First-principles data

formula & space group & case & method & remark & result & experiment \\
\hline
ZrCuSn & P63mc & +1.5% biaxial strain in the (0001) plane & HSE06 & doubtful & electronic density of states near the Fermi level (within about 0.2 eV) 0.368 states/eV per atom & - \\
rhombohedral GaNi2La & R-3m, #166 & - & vdW-DF2 & - & electronic density of states near the Fermi level (within about 0.2 eV) 0.698 states/eV per atom; mean Fermi velocity ⟨vF⟩ 4.180 10⁵ m/s & - \\
tetragonal NiTiTa2 & P4mm, #99 & - & HSE06 & - & electronic density of states near the Fermi level (within about 0.2 eV) 0.504 states/eV per atom; mean Fermi velocity ⟨vF⟩ 3.512 10⁵ m/s & - \\
MoZn & P21/m & - & PBEsol & - & electronic density of states near the Fermi level (within about 0.2 eV) 0.446 states/eV per atom; mean Fermi velocity ⟨vF⟩ 4.221 10⁵ m/s; intraband plasma frequency ωp (isotropic average) 4.351 eV; orientationally averaged ρλ figure of merit 14.06 10⁻¹⁶ Ω m² & - \\
orthorhombic In3CoNi2 & Cmmm, #65 & - & HISS & - & electronic density of states near the Fermi level (within about 0.2 eV) 0.346 states/eV per atom & - \\
tetragonal Al5Ni4Ru & P4/mmm, #123 & - & r2SCAN & - & electronic density of states near the Fermi level (within about 0.2 eV) 0.459 states/eV per atom & - \\
cubic gold & Fm-3m, #225 & - & N12 & - & electronic density of states near the Fermi level (within about 0.2 eV) 0.279 states/eV per atom; mean Fermi velocity ⟨vF⟩ 13.73 10⁵ m/s; intraband plasma frequency ωp (isotropic average) 8.958 eV; orientationally averaged ρλ figure of merit 8.530 10⁻¹⁶ Ω m² & plasma energy = 8.9 eV (Drude fit with constant interband permittivity) \\
orthorhombic La4AsTe3 & Cmmm, #65 & - & LDA & - & electronic density of states near the Fermi level (within about 0.2 eV) 0.487 states/eV per atom & - \\
tetragonal GaScSr & P4/nmm, #129 & in the unit cell of SrScSn & LDA & - & electronic density of states near the Fermi level (within about 0.2 eV) 0.788 states/eV per atom & - \\
cubic Ag3CrTe4 & P-43m, #215 & - & BLYP & - & electronic density of states near the Fermi level (within about 0.2 eV) 0.514 states/eV per atom; electron spin polarization in an energy window around EF 43.65 %; largest on-site spin moment 2.050 μB & - \\
monoclinic TiMo2HfN2 & Pm, #6 & - & r2SCAN & - & electronic density of states near the Fermi level (within about 0.2 eV) 0.429 states/eV per atom; intraband plasma frequency ωp (isotropic average) 4.351 eV; orientationally averaged ρλ figure of merit 12.35 10⁻¹⁶ Ω m² & - \\
trigonal Ga2Cu2ScY & P-3m1, #164 & external pressure of 3 GPa & LDA & - & electronic density of states near the Fermi level (within about 0.2 eV) 0.498 states/eV per atom & - \\